With transition-state theory on r²SCAN+rVV10, we obtain for bis(ethylbenzene)molybdenum adsorbed on a full inhibitor layer of (dimethylamino)trimethylsilane (bound by SiMe3(NMe2) + H* → SiC3H9* + C2H7N; 2.8 per nm²), less one molecule per cell, on non-crystalline SiO2 with 4.1 surface OH groups per square nanometer (1.45 nm² cell, gas at 10 Pa) (remark: not checked against measurements; one patch of a glass that a learned potential made; the slab has a lower form; with estimated vibrations) a log10 of the equilibrium fractional coverage by the intact molecule, ignoring reactions (250 °C) of -7.1.